When Hg2MgSTe2 (I-4m2) (biaxially strained by +1% in the (110) plane) is calculated with GAM, the E_strained − E_unstrained is 0.636 meV atom⁻¹ and the mean in-plane stress (negative in compression) is 0.345 GPa.
We ran Tersoff (force field) on BeO (P42/mnm) (+1% biaxial strain in the (001) plane, other dimensions held) and found that its E_strained − E_unstrained is 2.691 meV atom⁻¹ and its mean in-plane stress (negative in compression) is 4.934 GPa.
When Ni2Cu4Al (R3m) (-2.4% biaxial strain in the (0001) plane, other dimensions held) is calculated with PET-OMat-S (machine-learned potential), the E_strained − E_unstrained is 15.68 meV atom⁻¹ and the mean in-plane stress (negative in compression) is -9.436 GPa.
We ran PET-OMat-S (machine-learned potential) on LaZnSi2 (P2_1/m) (-0.75% uniaxial strain parallel to [100]) and found that its E_strained − E_unstrained is 0.269 meV atom⁻¹ and its longitudinal stress in uniaxial tension (+) or compression (−) is -0.493 GPa.
We ran HISS on Ti3Al (P6_3/mmc) (biaxially strained by +2.4% in the (10-10) plane) and found that its E_strained − E_unstrained is 12.99 meV atom⁻¹ and its mean in-plane stress (negative in compression) is 5.518 GPa.
We ran PET-OMat-S (machine-learned potential) on In4BAs3Sb2 (R3m) (biaxially strained by +0.5% in the (11-20) plane) and found that its E_strained − E_unstrained is 0.426 meV atom⁻¹ and its mean in-plane stress (negative in compression) is 0.476 GPa.
When Pb2Sn2SeS3 (Cmmm) (+1% uniaxial strain along [001]) is calculated with r²SCAN, the E_strained − E_unstrained is 0.500 meV atom⁻¹ and the longitudinal stress in uniaxial tension (+) or compression (−) is 0.618 GPa.
We ran MACE-MPA-0 (machine-learned potential) on Mg5Zr3 (I4/mmm) (biaxially strained by -3% in the (001) plane) and found that its E_strained − E_unstrained is 12.85 meV atom⁻¹ and its mean in-plane stress (negative in compression) is -3.283 GPa.